aluminium nitride, V(Al)-Zr(Al) complex, charge +1, spin 3/2, about Cs symmetry, nucleus: Al with 4 N at 1.87 to 1.88 Å, 1.88 Å from the atom with the most spin, mean of 2 alike / hybrid DFT (HSE06) (remark: the ground state is unsure) / aluminum-27 nuclear quadrupole coupling eQV_zz/h 2.92 MHz / quadrupole asymmetry parameter 0.87 / Voronoi spin population of the atom 0.000 electrons / site-projected net spin of s character (PAW sphere) -0.003 electrons / spin-up minus spin-down p occupation in the atom's PAW sphere -0.005 electrons / atomic d spin population ρd (PAW sphere) 0.004 electrons
gallium monoarsenide, Si(As)-Se(As) complex, Cs-symmetric defect, net charge 0 / RPBE at r²SCAN's lattice / mean bond length d_Si–Ga from the defect Si to its 4 nearest Ga atoms (64-atom host supercell, 1×1×1 k-mesh) 2.364 Å
indium gallium oxide (amorphous, 1 In per 5 Ga), Ga atom (bonded to 5 O; 3.05 Å from the defect) at an O vacancy holding one H (charge -1; as H on metal; the missing O was bonded to 3 Ga; nearest metals Ga at 1.6 Å, Ga at 1.8 Å, Ga at 2.5 Å, Ga at 3.4 Å and Ga at 3.6 Å) / LAK on r²SCAN geometries (remark: such values missed their lab check; a learned potential made the glass; metals trap two of the electrons, and in HSE06 such forms are almost never as stable as charge +1; the sign means little, as η is near 1) / C_Q (e²qQ/h) of ⁷¹Ga 12.3 MHz
β-gallium sesquioxide, Zn(Ga)-Fe(Ga) complex, charge 0, spin 2, on the Ga site with 4 O at a mean 1.84 Å and the Ga site with 6 O at a mean 2.00 Å, about C1 symmetry, nucleus: Ga with 6 O at 1.92 to 2.06 Å, 3.07 Å from the atom with the most spin / r²SCAN on HSE06 geometries (remark: the isotropic part lacks core polarization; in a test radical the isotropic part was over 25% off the all-electron value) / Fermi contact term for ⁶⁹Ga 10.9 MHz / ⁶⁹Ga anisotropic hyperfine parameter b (A∥ = a + 2b) 1.23 MHz
β-Si3N4(0001) with surface densities of 6.0 nm⁻² for NH2 and 6.0 nm⁻² for NH, band of the bend of SiH bonded to two Cl and N (mixed with the symmetric Si-N stretch of NH bonded to two Si; skeletal bend at SiH bonded to two Cl and N; the lower in wavenumber of 2 such; one mode per cell) at the reacting site after the step N-H* + SiHCl3 → N-SiHCl2* + HCl, cell covering 1.5 square nanometres / DFT-PBEsol (remark: not checked against measurements; the product may have lower forms; rough, from few k-points) / IR band intensity per simulation cell (sum over both field directions parallel to the surface) 180 km/mol
TS-2 of aqueous OH⁻ attack, with N(CH3)4⁺, cleaving the Ge–Si bond in GeH(SiH3)2-SiH3, a SiGe cluster model, 3 further explicit waters, etchant at 1 mol/L, its parts already together, direct path with no adduct; at this point: H transfer / ωB97M-V/SMD//B3LYP-D4 / partial charge on the central Ge from IAO population analysis 0.46 e / partial charge on the leaving silicon from intrinsic atomic orbital analysis 0.03 e
one C atom on free-standing graphene with a four-atom hole (one C and its three neighbours), where it lands / RPBE-D3(0) on r²SCAN+rVV10 geometries (remark: bonds of the sheet break open) / magnetic moment from the integrated net spin density 1 μB
one Ta atom on free-standing pristine monolayer h-BN, at 6% biaxial tension, where it lands / r²SCAN+rVV10 (remark: this method missed its lab check) / perpendicular distance from the mid-plane of the sheet 1.82 Å